Calculations on orthorhombic LaTh3N4 in No. 65 with r2SCAN yield an electrons per atom (filled shells, La 5d) of 1.7, a band centre from the Fermi level (filled shells, La 5d) of -2.43 eV, an electrons per atom (filled shells, La 4f) of 0.2, a band centre from the Fermi level (filled shells, La 4f) of -2.42 eV, an electrons per atom (filled shells, Th 6d) of 1.9 and a band centre from the Fermi level (filled shells, Th 6d) of -3.03 eV.

Calculations on GePN3 in P21 with r2SCAN yield an electrons per atom (filled shells, Ge 4s) of 0.8, a band centre from the valence band top (filled shells, Ge 4s) of -10.26 eV, an electrons per atom (filled shells, Ge 4p) of 1.3, a band centre from the valence band top (filled shells, Ge 4p) of -5.28 eV, an electrons per atom (filled shells, P 3p) of 1.4 and a band centre from the valence band top (filled shells, P 3p) of -6.48 eV.

Calculations on tetragonal Zr2Cu2In in No. 127 with r2SCAN yield an electrons per atom (filled shells, Zr 4d) of 3.2, a band centre from the Fermi level (filled shells, Zr 4d) of -2.07 eV, an electrons per atom (filled shells, Cu 3d) of 9.6, a band centre from the Fermi level (filled shells, Cu 3d) of -3.69 eV, an electrons per atom (filled shells, In 5s) of 1.2 and a band centre from the Fermi level (filled shells, In 5s) of -6.26 eV.

With r2SCAN, we obtain for tetragonal BaSc2Sn2O in No. 123 an electrons per atom (filled shells, Sn 5p) of 3.4, a band centre from the Fermi level (filled shells, Sn 5p) of -1.51 eV, an electrons per atom (filled shells, O 2p) of 5.0 and a band centre from the Fermi level (filled shells, O 2p) of -4.39 eV.

With r2SCAN, we obtain for triclinic Er2Te4SO14 in No. 2 an electrons per atom (filled shells, S 3p) of 1.2, a band centre from the valence band top (filled shells, S 3p) of -6.27 eV, an electrons per atom (filled shells, O 2p) of 4.9 and a band centre from the valence band top (filled shells, O 2p) of -2.62 eV.

With r2SCAN, we obtain for monoclinic CaSeO3 in No. 4 an electrons per atom (filled shells, Se 4p) of 2.1, a band centre from the valence band top (filled shells, Se 4p) of -4.74 eV, an electrons per atom (filled shells, O 2p) of 5.0 and a band centre from the valence band top (filled shells, O 2p) of -2.52 eV.

With r2SCAN, we obtain for orthorhombic Sc2Zn3Ga in No. 69 an electrons per atom (filled shells, Sc 3d) of 2.1, a band centre from the Fermi level (filled shells, Sc 3d) of -1.69 eV, an electrons per atom (filled shells, Zn 3d) of 9.9, a band centre from the Fermi level (filled shells, Zn 3d) of -7.41 eV, an electrons per atom (filled shells, Ga 4s) of 1.4 and a band centre from the Fermi level (filled shells, Ga 4s) of -6.76 eV.

With r2SCAN+rVV10, we obtain for monoclinic NiTeSe2 in No. 4 an electrons per atom (filled shells, Se 4p) of 4.5 and a band centre from the valence band top (filled shells, Se 4p) of -3.36 eV.

Calculations on orthorhombic La3NiGe2 in No. 62 with r2SCAN yield an electrons per atom (filled shells, La 5d) of 2.1, a band centre from the Fermi level (filled shells, La 5d) of -1.92 eV, an electrons per atom (filled shells, La 4f) of 0.2, a band centre from the Fermi level (filled shells, La 4f) of -1.34 eV, an electrons per atom (filled shells, Ni 3d) of 8.8 and a band centre from the Fermi level (filled shells, Ni 3d) of -1.85 eV.

Calculations on LaIrPN in P4/nmm with r2SCAN yield an electrons per atom (filled shells, P 3p) of 2.7, a band centre from the Fermi level (filled shells, P 3p) of -6.59 eV, an electrons per atom (filled shells, N 2p) of 4.0 and a band centre from the Fermi level (filled shells, N 2p) of -4.76 eV.

With r2SCAN, we obtain for NbRh4Zn3 in P4/mmm an electrons per atom (filled shells, Nb 4d) of 4.1, a band centre from the Fermi level (filled shells, Nb 4d) of -3.49 eV, an electrons per atom (filled shells, Rh 4d) of 8.6, a band centre from the Fermi level (filled shells, Rh 4d) of -2.65 eV, an electrons per atom (filled shells, Zn 3d) of 10 and a band centre from the Fermi level (filled shells, Zn 3d) of -7.09 eV.

Calculations on cubic Cs2AcPuO6 in No. 225 with r2SCAN+U yield an electrons per atom (filled shells, Cs 5p) of 5.8, a band centre from the valence band top (filled shells, Cs 5p) of -6.53 eV, an electrons per atom (filled shells, Ac 6d) of 1.1, a band centre from the valence band top (filled shells, Ac 6d) of -2.66 eV, an electrons per atom (filled shells, Ac 5f) of 0.5 and a band centre from the valence band top (filled shells, Ac 5f) of -2.11 eV.

With r2SCAN, we obtain for triclinic Ag5Au4Sn in No. 2 an electrons per atom (filled shells, Ag 4d) of 9.9, a band centre from the Fermi level (filled shells, Ag 4d) of -4.78 eV, an electrons per atom (filled shells, Au 5d) of 9.8, a band centre from the Fermi level (filled shells, Au 5d) of -4.47 eV, an electrons per atom (filled shells, Sn 5s) of 1.7 and a band centre from the Fermi level (filled shells, Sn 5s) of -7.51 eV.

Calculations on orthorhombic Ba3AlAs3 in No. 62 with r2SCAN+rVV10 yield an electrons per atom (filled shells, Ba 5p) of 6.0, a band centre from the valence band top (filled shells, Ba 5p) of -13.07 eV, an electrons per atom (filled shells, Al 3p) of 2.0, an electrons per atom (filled shells, As 4s) of 1.7, a band centre from the valence band top (filled shells, As 4s) of -9.47 eV and an electrons per atom (filled shells, As 4p) of 4.6.

Calculations on tetragonal Y5PdTe4 in No. 87 with r2SCAN+rVV10 yield an electrons per atom (filled shells, Te 5p) of 4.6 and a band centre from the Fermi level (filled shells, Te 5p) of -4.11 eV.

Calculations on orthorhombic HfNiSi2 in No. 71 with r2SCAN yield an electrons per atom (filled shells, Hf 5d) of 3.4, a band centre from the Fermi level (filled shells, Hf 5d) of -3.03 eV, an electrons per atom (filled shells, Ni 3d) of 8.9, a band centre from the Fermi level (filled shells, Ni 3d) of -2.73 eV, an electrons per atom (filled shells, Si 3p) of 2.9 and a band centre from the Fermi level (filled shells, Si 3p) of -4.29 eV.

Calculations on In3PuCl6 in P21/c with r2SCAN+U yield an electrons per atom (filled shells, In 5s) of 1.9, a band centre from the valence band top (filled shells, In 5s) of -2.24 eV, an electrons per atom (filled shells, In 5p) of 0.7, an electrons per atom (filled shells, Pu 6d) of 1.8, an electrons per atom (filled shells, Pu 5f) of 5.2 and a band centre from the valence band top (filled shells, Pu 5f) of -0.64 eV.

With r2SCAN, we obtain for orthorhombic SrNi6In6 in No. 71 an electrons per atom (filled shells, Ni 3d) of 8.9, a band centre from the Fermi level (filled shells, Ni 3d) of -1.65 eV, an electrons per atom (filled shells, In 5s) of 1.2, a band centre from the Fermi level (filled shells, In 5s) of -5.76 eV, an electrons per atom (filled shells, In 5p) of 2.3 and a band centre from the Fermi level (filled shells, In 5p) of -3.39 eV.

With r2SCAN, we obtain for cubic LuCu6O8I in No. 225 an electrons per atom (filled shells, Lu 5d) of 1.1, a band centre from the Fermi level (filled shells, Lu 5d) of -4.79 eV, an electrons per atom (filled shells, Lu 4f) of 14, a band centre from the Fermi level (filled shells, Lu 4f) of -2.64 eV, an electrons per atom (filled shells, Cu 3d) of 9.2 and a band centre from the Fermi level (filled shells, Cu 3d) of -3.14 eV.

Calculations on trigonal BaCaN in No. 156 with r2SCAN+rVV10 yield an electrons per atom (filled shells, Ba 5p) of 5.9, a band centre from the Fermi level (filled shells, Ba 5p) of -13.84 eV, an electrons per atom (filled shells, N 2p) of 4.8 and a band centre from the Fermi level (filled shells, N 2p) of -2.23 eV.

With r2SCAN+U, we obtain for monoclinic Ni3Sn(PO4)4 in No. 6 an electrons per atom (filled shells, P 3p) of 1.0, a band centre from the Fermi level (filled shells, P 3p) of -5.50 eV, an electrons per atom (filled shells, O 2p) of 5.0 and a band centre from the Fermi level (filled shells, O 2p) of -3.39 eV.

With r2SCAN, we obtain for hexagonal ZrNiAuAl in No. 186 an electrons per atom (filled shells, Al 3p) of 2.6 and a band centre from the Fermi level (filled shells, Al 3p) of -3.34 eV.

With r2SCAN, we obtain for La2Pd6B in R-3m an electrons per atom (filled shells, La 5d) of 2.0, a band centre from the Fermi level (filled shells, La 5d) of -3.61 eV, an electrons per atom (filled shells, La 4f) of 0.2, a band centre from the Fermi level (filled shells, La 4f) of -3.16 eV, an electrons per atom (filled shells, Pd 4d) of 9.2 and a band centre from the Fermi level (filled shells, Pd 4d) of -3.66 eV.

With r2SCAN, we obtain for tetragonal ordered MgSn0.5Si0.5N2 in No. 121 an electrons per atom (filled shells, N 2p) of 4.6 and a band centre from the valence band top (filled shells, N 2p) of -2.56 eV.

With r2SCAN, we obtain for orthorhombic Sc4NiGe3 in No. 25 an electrons per atom (filled shells, Ge 4p) of 3.2 and a band centre from the Fermi level (filled shells, Ge 4p) of -2.92 eV.

With r2SCAN, we obtain for BaZnSn3 in I4mm an electrons per atom (filled shells, Ba 5p) of 6.0, a band centre from the Fermi level (filled shells, Ba 5p) of -14.43 eV, an electrons per atom (filled shells, Zn 3d) of 10, a band centre from the Fermi level (filled shells, Zn 3d) of -7.78 eV, an electrons per atom (filled shells, Sn 5s) of 1.6 and a band centre from the Fermi level (filled shells, Sn 5s) of -7.31 eV.

Calculations on cubic La2Y2Rh3 in No. 199 with r2SCAN yield an electrons per atom (filled shells, La 5d) of 2.2, a band centre from the Fermi level (filled shells, La 5d) of -2.30 eV, an electrons per atom (filled shells, La 4f) of 0.2, a band centre from the Fermi level (filled shells, La 4f) of -2.01 eV, an electrons per atom (filled shells, Y 4d) of 1.8 and a band centre from the Fermi level (filled shells, Y 4d) of -2.19 eV.

With r2SCAN, we obtain for monoclinic YScW2N6 in No. 15 an electrons per atom (filled shells, N 2p) of 4.1 and a band centre from the valence band top (filled shells, N 2p) of -2.44 eV.

Calculations on tetragonal GaV2O4 in No. 141 with r2SCAN+U yield an electrons per atom (filled shells, Ga 4s) of 0.5, a band centre from the Fermi level (filled shells, Ga 4s) of -8.63 eV, an electrons per atom (filled shells, Ga 4p) of 0.7, a band centre from the Fermi level (filled shells, Ga 4p) of -6.76 eV, an electrons per atom (filled shells, V 3d) of 3.3 and a band centre from the Fermi level (filled shells, V 3d) of -2.39 eV.

Calculations on orthorhombic NiRh2B in No. 62 with r2SCAN yield an electrons per atom (filled shells, Ni 3d) of 8.7, a band centre from the Fermi level (filled shells, Ni 3d) of -2.25 eV, an electrons per atom (filled shells, Rh 4d) of 8.2, a band centre from the Fermi level (filled shells, Rh 4d) of -3.13 eV, an electrons per atom (filled shells, B 2p) of 2.4 and a band centre from the Fermi level (filled shells, B 2p) of -4.79 eV.

Calculations on orthorhombic Cu4Au4Zn3 in No. 71 with r2SCAN yield an electrons per atom (filled shells, Cu 3d) of 9.8, a band centre from the Fermi level (filled shells, Cu 3d) of -2.81 eV, an electrons per atom (filled shells, Au 5d) of 9.8, a band centre from the Fermi level (filled shells, Au 5d) of -5.06 eV, an electrons per atom (filled shells, Zn 3d) of 10 and a band centre from the Fermi level (filled shells, Zn 3d) of -7.82 eV.

Calculations on monoclinic Na2In(CO3)(PO4) in No. 11 with r2SCAN yield an electrons per atom (filled shells, P 3p) of 1.0, a band centre from the valence band top (filled shells, P 3p) of -5.51 eV, an electrons per atom (filled shells, O 2p) of 4.9 and a band centre from the valence band top (filled shells, O 2p) of -3.10 eV.